B20 CrSi, (001) face, 4.5 Å film / DFT-PBE (remark: doubtful: it includes the strain energy of another functional's geometry) / E$_{surf}$ 1.84 J/m^2
Si2GeSn (space group R3m), Sb substituting for Sn, 1 in 7 / LAK (remark: doubtful) / DOS within ~0.4 eV of E$_F$ 0.163 states/eV per atom
HfSnS4 (space group Imma), (110) surface, 10.3 Å film / DFT (r2SCAN) / ionization potential (IP) 6.46 eV
rhombohedral Pb1 S1 Sn1 Te1 (space group R3m, rhombohedral), (11-20) face, 8.6 Å film / r2SCAN+rVV10 / conduction band minimum below the vacuum level 3.63 eV
trigonal Ga1 N3 Sc1 Y1 (space group P3m1, trigonal), substitutional Ge impurity at the N site (next to 3 Ga and 3 Sc), 1 in 12 / DFT (LDA) (remark: doubtful) / net magnetic moment of the simulation cell (spin only) 0.003 μ_B / maximum local spin moment 0.001 μ_B
hexagonal Ag3 Cd1 (space group P6$_3$/mmc, hexagonal), (0001) face, 7.1 Å film / WC / calculated band gap 0.00 eV
hexagonal Hf1 N2 W1 (space group P-6m2, hexagonal), substitutional Nb impurity at the W site, 11.1% Nb / DFT-PBE / DOS within ~0.4 eV of E$_F$ 0.148 states/eV per atom
trigonal Co2 Ni1 Si6 (space group P-3m1, trigonal), (11-20) face, 5.7 Å film / DFT-PBEsol / average nearest-neighbor distance ⟨d$_{NN}$⟩ 2.282 Å / slab thickness between the outermost nuclei 3.837 Å / minimum atomic pair distance r$_{min}$ 2.265 Å
monoclinic ordered In$_{0.5}$Ga$_{0.5}$N (space group Cm, monoclinic) / r2SCAN+D3(BJ) (remark: doubtful: it includes the strain energy of another functional's geometry) / formation energy per atom -0.36 eV atom⁻¹
cubic Al2 Co1 O4 (space group Fd-3m, cubic), neutral Co-on-Al antisite, 28-atom cell / AM05 / net magnetic moment of the simulation cell (spin only) 0.000 μ_B / maximum local spin moment 2.495 μ_B
tetragonal Hf1 Nb1 O4 (space group I4$_1$/a, tetragonal), (001) face, 7.8 Å film / WC / DOS within ~0.2 eV of E$_F$ 0.844 states/eV per atom
CoCu (space group R-3m), Al substituting for Co, 6.25% Al / DFT-PBEsol / cell length a 2.468 Å / c-axis lattice parameter 12.45 Å / mean distance between the dopant and its 12 nearest neighbours 2.519 Å / volumetric strain based on volume per atom 0.720 %